{"compound": "reaction Ru(C6H6)(tmm)(g) + 4 (CH3)2NNH2(g) → Ru(s) + C6H6(g) + 4 CH3NCH2(g) + 4 HCN(g) + 7 H2(g)", "system": "tmm: trimethylenemethane", "method": "optB88-vdW//rev-vdW-DF2", "remark": "this method missed its lab check, putting depositions too far uphill", "reaction energy without zero-point or thermal corrections [eV]": 5.14, "Gibbs reaction energy at 200 °C, all gases at 1 bar each [eV]": -4.45, "Gibbs reaction energy at 300 °C, all gases at 1 bar each [eV]": -6.03, "Gibbs reaction energy at 400 °C, all gases at 1 bar each [eV]": -7.64}
{"compound": "reaction MoOF4(g) + 3 CH3CH2OH(g) → Mo(s) + 3 CH3CHO(g) + H2O(g) + 4 HF(g)", "method": "rev-vdW-DF2", "remark": "this method missed its lab check, putting depositions too far uphill", "reaction energy without zero-point or thermal corrections [eV]": 3.90, "Gibbs reaction energy at 200 °C, all gases at 1 bar each [eV]": 0.75, "Gibbs reaction energy at 300 °C, all gases at 1 bar each [eV]": 0.18, "Gibbs reaction energy at 400 °C, all gases at 1 bar each [eV]": -0.40}
{"compound": "reaction 6 Al(CH3CH(CH2)CH3)3(g) + 1/2 [ScI3]2(g) → Al3Sc(s) + 3 Al(CH3CH(CH2)CH3)2I(g) + 12 CH3C(CH2)CH3(g) + 6 H2(g)", "method": "r²SCAN+rVV10//rev-vdW-DF2", "remark": "this method missed its lab check, putting depositions too far uphill", "reaction energy without zero-point or thermal corrections [eV]": 9.25, "Gibbs reaction energy at 200 °C, all gases at 1 bar each [eV]": -2.73, "Gibbs reaction energy at 300 °C, all gases at 1 bar each [eV]": -4.86, "Gibbs reaction energy at 400 °C, all gases at 1 bar each [eV]": -7.00}
{"compound": "reaction Ti(N(CH3)2)4(g) + 2 SiH2Cl2(g) → TiSi2(s) + 4 CH3NCH2(g) + 2 H2(g) + 4 HCl(g)", "method": "RPBE//rev-vdW-DF2", "remark": "this method missed its lab check, putting depositions too far uphill", "reaction energy without zero-point or thermal corrections [eV]": 6.83, "Gibbs reaction energy at 200 °C, all gases at 1 bar each [eV]": 1.62, "Gibbs reaction energy at 300 °C, all gases at 1 bar each [eV]": 0.68, "Gibbs reaction energy at 400 °C, all gases at 1 bar each [eV]": -0.25}